Crystal	Space group	System	Functional	Result
AlLa3	Pm-3m	on the lattice of La3Sn	PET-OMat-S (machine-learned potential)	Voigt–Reuss–Hill shear modulus 15.94 GPa; isotropic Young's modulus in the Voigt–Reuss–Hill (VRH) scheme 40.83 GPa; elastic modulus C11 44.23 GPa; elastic modulus C12 24.51 GPa; elastic modulus C44 21.99 GPa; Poisson's ratio (Voigt–Reuss–Hill average) 0.281
CuCoPtNi	Pmmm	-	EAM (force field)	Voigt–Reuss–Hill shear modulus 58.59 GPa; isotropic Young's modulus in the Voigt–Reuss–Hill (VRH) scheme 159.3 GPa; Poisson's ratio (Voigt–Reuss–Hill average) 0.359; polycrystalline longitudinal elastic wave velocity v_l 4.473 km/s; S-wave velocity of the polycrystalline material 2.096 km/s; Debye temperature (elastic) 309.3 K
cubic PbHfO3	Pm-3m	-	r2SCAN	Voigt–Reuss–Hill shear modulus 96.87 GPa; isotropic Young's modulus in the Voigt–Reuss–Hill (VRH) scheme 247.4 GPa; elastic modulus C11 357.9 GPa; elastic modulus C12 98.21 GPa; elastic modulus C44 79.51 GPa
P2Pd	C2/c	-	SevenNet-l3i5 (machine-learned potential)	Voigt–Reuss–Hill shear modulus 28.01 GPa; isotropic Young's modulus in the Voigt–Reuss–Hill (VRH) scheme 75.03 GPa; Poisson's ratio (Voigt–Reuss–Hill average) 0.339; polycrystalline longitudinal elastic wave velocity v_l 4.604 km/s; S-wave velocity of the polycrystalline material 2.270 km/s; Debye temperature (elastic) 294.3 K
CCa3Se	Pm-3m	-	PET-OMat-S (machine-learned potential)	Voigt–Reuss–Hill shear modulus 42.22 GPa; isotropic Young's modulus in the Voigt–Reuss–Hill (VRH) scheme 98.46 GPa; elastic modulus C11 123.4 GPa; elastic modulus C12 12.03 GPa; elastic modulus C44 35.05 GPa; Poisson's ratio (Voigt–Reuss–Hill average) 0.166
Al2CuTi	R3m	-	PET-OMat-S (machine-learned potential)	Voigt–Reuss–Hill shear modulus 37.83 GPa; isotropic Young's modulus in the Voigt–Reuss–Hill (VRH) scheme 100.9 GPa; elastic modulus C11 140.5 GPa; elastic modulus C12 98.49 GPa; elastic modulus C13 48.02 GPa; elastic modulus C33 246.2 GPa
TiWCo6	P4/mmm	-	EAM (force field)	Voigt–Reuss–Hill shear modulus 42.23 GPa; isotropic Young's modulus in the Voigt–Reuss–Hill (VRH) scheme 117.0 GPa; elastic modulus C11 175.8 GPa; elastic modulus C12 163.4 GPa; elastic modulus C13 165.0 GPa; elastic modulus C33 197.7 GPa
HfMo2NbW2	Imm2	-	PET-MAD-S 1.6 (machine-learned potential)	Voigt–Reuss–Hill shear modulus 78.36 GPa; isotropic Young's modulus in the Voigt–Reuss–Hill (VRH) scheme 207.0 GPa; Poisson's ratio (Voigt–Reuss–Hill average) 0.321; polycrystalline longitudinal elastic wave velocity v_l 4.763 km/s; S-wave velocity of the polycrystalline material 2.446 km/s; Debye temperature (elastic) 313.8 K
AlBa2O6Ta	Fm-3m	started as C2/m	MACE-MPA-0 (machine-learned potential)	Voigt–Reuss–Hill shear modulus 93.41 GPa; isotropic Young's modulus in the Voigt–Reuss–Hill (VRH) scheme 234.6 GPa; elastic modulus C11 240.8 GPa; elastic modulus C12 119.7 GPa; elastic modulus C44 125.0 GPa; total energy with respect to the Fm-3m structure 0.00 meV atom⁻¹
Hg3Te4Zn	P-4m2	-	AM05	Voigt–Reuss–Hill shear modulus 15.87 GPa; isotropic Young's modulus in the Voigt–Reuss–Hill (VRH) scheme 42.24 GPa; elastic modulus C11 64.68 GPa; elastic modulus C12 24.88 GPa; elastic modulus C13 35.42 GPa; elastic modulus C33 53.90 GPa
Ba2BiNbO6	P4/mmm	-	MACE-MPA-0 (machine-learned potential)	Voigt–Reuss–Hill shear modulus 49.59 GPa; isotropic Young's modulus in the Voigt–Reuss–Hill (VRH) scheme 128.7 GPa; elastic modulus C11 215.6 GPa; elastic modulus C12 53.24 GPa; elastic modulus C13 51.00 GPa; elastic modulus C33 210.0 GPa
Li2IrO3	C2/m	-	PET-OMat-S (machine-learned potential)	Voigt–Reuss–Hill shear modulus 19.89 GPa; isotropic Young's modulus in the Voigt–Reuss–Hill (VRH) scheme 51.99 GPa; Poisson's ratio (Voigt–Reuss–Hill average) 0.307; polycrystalline longitudinal elastic wave velocity v_l 3.666 km/s; S-wave velocity of the polycrystalline material 1.934 km/s; Debye temperature (elastic) 272.2 K
Ga2HgS4	Aem2	-	PET-MAD-S 1.6+D3(BJ) (machine-learned potential)	Voigt–Reuss–Hill shear modulus 22.98 GPa; isotropic Young's modulus in the Voigt–Reuss–Hill (VRH) scheme 58.70 GPa; Γ-point frequency of the computational cell's topmost phonon branch 375.2 1/cm; energy relative to the ordered I-4 structure 26.25 meV atom⁻¹; Poisson's ratio (Voigt–Reuss–Hill average) 0.277; polycrystalline longitudinal elastic wave velocity v_l 3.870 km/s
Ge2LuMgY	Cmmm	-	SevenNet-l3i5 (machine-learned potential)	Voigt–Reuss–Hill shear modulus 34.06 GPa; isotropic Young's modulus in the Voigt–Reuss–Hill (VRH) scheme 88.38 GPa; Poisson's ratio (Voigt–Reuss–Hill average) 0.298; polycrystalline longitudinal elastic wave velocity v_l 4.245 km/s; S-wave velocity of the polycrystalline material 2.279 km/s; Debye temperature (elastic) 270.6 K
MoGeSi	Cm	-	MACE-MPA-0 (machine-learned potential)	Voigt–Reuss–Hill shear modulus 149.8 GPa; isotropic Young's modulus in the Voigt–Reuss–Hill (VRH) scheme 355.5 GPa
Ge2Si2TaW	C2/m	-	PET-MAD-S 1.6 (machine-learned potential)	Voigt–Reuss–Hill shear modulus 140.9 GPa; isotropic Young's modulus in the Voigt–Reuss–Hill (VRH) scheme 329.3 GPa